Computed values

Formula & Symmetry & Theory & Remark & Energy of mixing from CaMn2O8 and CaRe2O8 in the P-3m1 structure [meV/atom] \\
\hline
monoclinic CaMnReO$_{8}$ & Cm & PET-OMAD-S+D3(BJ) (machine-learned potential) & - & -1.582 \\
monoclinic Ca$_{2}$MnRe$_{3}$O$_{16}$ & Cm & HSE06+D3(BJ) & doubtful: it includes the strain energy of another functional's geometry & 0.900 \\